Simulation summary

hybrid DFT (HSE06) predicts that orthorhombic K2Pd2CoS4 (110) (Fmmm, orthorhombic) (10.5 Å slab) has a highest spin moment of any atom of 2.253 μ_B.
EAM (force field) predicts that triclinic Ta3W2Mo2 (P-1, triclinic) has a lowest zone-center optical phonon frequency (negative if imaginary) of 86.98 1/cm.